formula & space group & case & measured & theory & remark & result \\
\hline
ZnCd$_{2}$S$_{2}$Se & R3, rhombohedral & iodine on the selenium site (I$_{\mathrm{Se}}$) (next to 4 Cd), 1 in 4 & - & PET-MAD-S 1.6+D3(BJ) (machine-learned potential) & - & substitution energy 0.8 eV \\
Cd$_{4}$MgSeTe$_{4}$ & Cm, monoclinic & sulfur on the tellurium site (S$_{\mathrm{Te}}$) (site 1 of 4), 1 in 12 & - & DSH & - & computed largest energy gap near the Fermi level 1.995 eV; computed highest occupied to lowest unoccupied eigenvalue gap 1.995 eV \\
ZrHf$_{5}$N$_{5}$ & C2/m, monoclinic & - & - & HSE06 & - & average DOS within approximately ±0.4 eV of the Fermi level 0.289 states/eV per atom \\
MoTiN$_{2}$ (10$\bar{1}$0) & P$\bar{3}$m1, trigonal & 7.4 Å film & - & PBEsol & - & surface energy σ 2.3 J m⁻² \\
AlFeCrHf & F$\bar{4}$3m, cubic & osmium on the iron site (Os$_{\mathrm{Fe}}$), 1 in 8 & - & PBEsol+DMFT & - & long-time d-shell moment in the paramagnet (maximum over sites) 2.878 μB; largest instantaneous d-shell magnetic moment 3.226 μB \\
Ga$_{2}$In$_{3}$PAs$_{4}$ (010) & Cm, monoclinic & 8.3 Å film & - & HSE06 & - & ionization potential 5.4 eV \\
Mg2LaPt2 & I4/mmm & (100) surface, 8.1 Å film & - & r2SCAN & doubtful & average DOS within approximately ±0.2 eV of the Fermi level 0.443 states/eV per atom \\
La$_{4}$PSb$_{2}$As & Cmmm, orthorhombic & - & - & r2SCAN & - & average nearest-neighbor distance around Sb (CN = 6) 3.180 Å \\
zinc sulfide & P3m1, trigonal & iridium on the zinc site (Ir$_{\mathrm{Zn}}$) (site 1 of 8), 3.12% Ir & - & TASK & doubtful: the moment doesn't fit the electron count, so bands are partly filled on this k-mesh & total spin magnetic moment of the cell 1.222 μB; largest local spin magnetic moment μ$_{spin}$ 0.787 μB \\
Sc5C & R-3m & B substituting for C, 1 in 4 & - & PBEsol & - & substitution energy 1.6 eV \\
SnSSe & C2/m & - & - & SevenNet-l3i5+D3(BJ) (machine-learned potential) & - & mean atomic volume 24 Å^3/atom \\
A15 AuTi$_{3}$ & - & tantalum on the gold site (Ta$_{\mathrm{Au}}$), 1 in 8 & - & SCAN+rVV10 & - & average DOS within approximately ±0.4 eV of the Fermi level 1.139 states/eV per atom \\
Sn2OFBr & Cmme & (110) surface, 10.3 Å film & - & r²SCAN+D3(BJ)-ATM & - & ionization potential 5.5 eV \\
TlAg$_{2}$AsS$_{4}$ (010) & I222, orthorhombic & 10.2 Å film & - & WC & doubtful: it includes the strain energy of another functional's geometry & surface energy σ 0.2 J m⁻² \\
Ba3Au & R-3m & (11-20) surface, 13.8 Å film & - & PET-OMAD-S (machine-learned potential) & - & surface energy σ 0.3 J m⁻² \\
Mn$_{2}$MgCl$_{6}$ & C2/m, monoclinic & - & - & LDA & not the ground state; doubtful & directionally averaged hole effective mass (harmonic mean) 2.918 m_0 \\
Hg2Zn4S3Se3 & P3m1 & Bi substituting for Hg (site 2 of 2), 1 in 8 & - & rVV10 & doubtful: it includes the strain energy of another functional's geometry & substitution energy 0.6 eV \\
Co$_{6}$Ir$_{6}$WMoTa$_{2}$ & Imm2, orthorhombic & - & - & MACE-MPA-0 (machine-learned potential) & - & bulk modulus 296 GPa \\
copper indium diselenide & I$\bar{4}$2m, tetragonal & - & CuInSe2 (chalcopyrite, I-42d): static permittivity = 13.6 (300 K, capacitance) & PBEsol & - & static dielectric constant 12 \\
Ir$_{3}$Si$_{2}$ & P$\bar{3}$m1, trigonal & - & - & r2SCAN & - & average DOS within approximately ±0.4 eV of the Fermi level 0.186 states/eV per atom \\
Nb$_{2}$Ta$_{2}$HfC$_{5}$ & C2/m, monoclinic & - & - & MGGAC & - & average DOS within approximately ±0.2 eV of the Fermi level 0.294 states/eV per atom \\
CaSrBa$_{2}$O$_{4}$ & P4/mmm, tetragonal & - & - & r2SCAN & doubtful: two programs disagree under PBEsol & formation energy per atom -2.8 eV atom⁻¹ \\
RuBaAs & P4/nmm, tetragonal & - & - & PBEsol & - & average DOS within approximately ±0.4 eV of the Fermi level 0.708 states/eV per atom; VRH shear modulus G 19.93 GPa; E$_{VRH}$ 49.13 GPa; elastic stiffness coefficient c$_{11}$ 108.0 GPa; elastic stiffness coefficient c$_{12}$ 24.77 GPa; elastic stiffness coefficient c$_{13}$ 12.81 GPa \\
BaCaAg2Zn2 & C2/m & - & - & vdW-DF3-opt2 & - & average DOS within approximately ±0.4 eV of the Fermi level 0.632 states/eV per atom \\
Al$_{3}$CoRhRu (11$\bar{2}$0) & P3m1, trigonal & 4.1 Å film & - & PBEsol & - & surface energy σ 2.5 J m⁻² \\
SnSc$_{8}$Sb$_{5}$ & I$\bar{4}$, tetragonal & neutral argon at an interstitial site (Ar$_{\mathrm{i}}$), 28-atom cell, from the pure elements & - & HSE06 & doubtful: it includes the strain energy of another functional's geometry & E$_{form}$ 5.8 eV \\
AlCuPtTi (110) & F$\bar{4}$3m, cubic & 4.3 Å film & - & r²SCAN+SOC & - & average DOS within approximately ±0.2 eV of the Fermi level 0.719 states/eV per atom \\
Al$_{12}$V (001) & Im$\bar{3}$, cubic & 11.3 Å film & - & HSE06 & doubtful: the cells may be in different spin or electronic states, so their differences needn't come from the stated change & average DOS within approximately ±0.2 eV of the Fermi level 0.363 states/eV per atom \\
L12 trinickel silicide & - & beryllium on the nickel site (Be$_{\mathrm{Ni}}$), 1 in 24 & - & r2SCAN & - & lattice parameter a 3.458 Å; average nearest-neighbor distance at the 12-coordinate dopant site 2.419 Å; lattice volume change on a per-atom basis -0.591 % \\
In$_{2}$BaPo$_{4}$ & I422, tetragonal & - & - & PBEsol & - & mean atomic volume 38 Å^3/atom \\
Mo$_{4}$TaSe$_{10}$ & P1, triclinic & freestanding sheet, 2 layers & - & rVV10 & - & workfunction 5.5 eV \\
IrLa$_{2}$Ca & - & thin (11$\bar{2}$0)-oriented layer, about 8 Å thick (on the ordered crystal's own axes) & - & HISS & - & average DOS within approximately ±0.2 eV of the Fermi level 0.860 states/eV per atom \\